First-principles data

r2SCAN+U gives Cr3TiP6O24 (P1) an elastic constant C11 of 130 GPa, an elastic constant C12 of 10.5 GPa, an elastic constant C13 of 41.7 GPa, an elastic constant C22 of 125 GPa, an elastic constant C23 of 42.9 GPa and an elastic constant C33 of 91.4 GPa.
r2SCAN+rVV10 predicts that TaTi2Te6 (C2/m) has an elastic constant C46 of 11.0 GPa.
DFT-r2SCAN predicts that Fe2Ba2Ge2N (C2/m) has an elastic constant C11 of 129 GPa, an elastic constant C12 of 15.5 GPa, an elastic constant C13 of 22.8 GPa, an elastic constant C22 of 112 GPa, an elastic constant C23 of 31.0 GPa and an elastic constant C33 of 69.2 GPa.
r2SCAN+rVV10 predicts that AlGaZnTe3Se (P1) has an elastic constant C24 of 3.2 GPa, an elastic constant C25 of 0.4 GPa, an elastic constant C26 of 2.9 GPa, an elastic constant C34 of 2.9 GPa, an elastic constant C35 of -3.6 GPa and an elastic constant C36 of 0.0 GPa.